formula & space group & system & theory & calculated bandgap energy [eV] \\
\hline
tetragonal AgCd$_2$AlO$_4$ (100) surface & I$\bar{4}$2m, #121 & film 5.1 angstroms in thickness & DFT (r2SCAN) & 1.1 \\